{"formula": "barium monoferrite (BaFe2S4)", "sg": "I4/m", "xc": "r2SCAN", "% change in a per 1% change in cell volume": 0.35, "per cent change in c-axis length for a unit-cell volume change of 1 per cent": 0.30}
{"formula": "DyP5", "sg": "P2_1/m, no. 11", "case": "T = 600 K", "xc": "r2SCAN", "frequency at 50% cumulative lattice thermal conductivity for 100 nm grains [cm⁻¹]": 66, "frequency at 90% cumulative lattice thermal conductivity for 100 nm grains [cm⁻¹]": 166}
{"formula": "As2TeSe2", "sg": "R-3m, no. 166", "case": "electron transport", "xc": "r²SCAN with spin–orbit coupling", "remark": "The undoped crystal's own electrons and holes change the coefficient by 10 μV/K or more up to 10¹⁹ per cm³ at 600 K and up to 10¹⁹ at 900 K, and the second set's often at heavier doping and lower temperature too. Those values hang on the gap, and on giving electrons and holes the same relaxation time. r2SCAN usually makes a gap too narrow. HSE06 gives these bands a gap of 0.52 eV", "peak thermoelectric power factor per relaxation time at room temperature [×10¹⁰ W/(m K² s)]": 15, "peak thermoelectric power factor per relaxation time at 600 K [×10¹⁰ W/(m K² s)]": 44, "peak thermoelectric power factor per relaxation time at 900 K [×10¹⁰ W/(m K² s)]": 86}
{"formula": "Sr9As4S15", "sg": "R3m, no. 160", "xc": "r2SCAN", "remark": "signs depend on the cell's orientation", "second-harmonic generation coefficient d33 [pm/V]": -28.7, "second-harmonic generation coefficient d31 [pm/V]": -3.75, "second-harmonic generation coefficient d22 [pm/V]": 0.77}
{"formula": "Sr2AlVO5", "sg": "Ima2, no. 46", "case": "T = 600 K", "xc": "r²SCAN+U", "lattice contribution to the thermal conductivity [W/(m·K)]": 2.6, "k_L (no isotope scattering) [W/(m·K)]": 2.6, "κ_L at 100 nm grain size [W/(m·K)]": 2.2, "thermal diffusivity of the lattice [mm²/s]": 0.88, "constant-volume heat capacity [MJ/(m³ K)]": 2.94, "heat-capacity-weighted anharmonic phonon linewidth as a percentage of frequency": 4.6}
{"formula": "MgSnTeO6", "sg": "P-31c, no. 163", "xc": "r2SCAN", "1D u_rms(Mg) at 298 K [angstrom]": 0.083, "1D u_rms(Sn) at 298 K [angstrom]": 0.065, "1D u_rms(Te) at 298 K [angstrom]": 0.056, "1D u_rms(O) at 298 K [angstrom]": 0.075}
{"formula": "monoclinic potassium chlorostannate", "case": "holes in the valence band", "xc": "r²SCAN with spin–orbit coupling", "peak thermoelectric power factor per relaxation time at room temperature [×10¹⁰ W/(m K² s)]": 15, "peak thermoelectric power factor per relaxation time at 600 K [×10¹⁰ W/(m K² s)]": 19, "peak thermoelectric power factor per relaxation time at 900 K [×10¹⁰ W/(m K² s)]": 20}
{"formula": "K2MgZn2Se4", "sg": "C2/m, no. 12", "xc": "r²SCAN+rVV10", "specific heat capacity at constant volume c_V (T = 298 K) [J/g·K]": 0.392}